Computed values

Compound; System; Theory; Remark; Transition-state energy relative to that on the clean surface, both referenced to the gas phase [eV]
reaction Rh(hfac)(CO)2* → Rh(CO)2* + hfac* on Rh(211) precovered with 5.6 CO per nm²; 1.78 nm² cell, hfac: hexafluoroacetylacetonate; rev-vdW-DF2; "this method missed its lab check on clean surfaces' barriers; the barrier may be too high, as the path starts above the reactants' lowest state; DFT didn't follow the whole path; it binds differently on the clean surface; the clean surface's value is doubtful"; 2.07
Ir(CH2CCH2)(CO)3(a) → Ir(CO)3(a) + CH2CCH2(a) on Ir(111) precovered with 6.2 × 10¹⁴ CH3C/cm²; cell cross-section 1.61 nm^2; RPBE//rev-vdW-DF2; the clean surface's cell may differ in width; 3.06
the reaction Ru(hfac)2(CO)2* + O* → Ru(CF3C(O)CC(CF3)O)(hfac)(CO)2* + OH* on Ru(0001) precovered with 5.0 O per nm²; 1.59 nm² cell, hfac: hexafluoroacetylacetonate; RPBE//rev-vdW-DF2; the clean surface's cell may differ in width; 1.50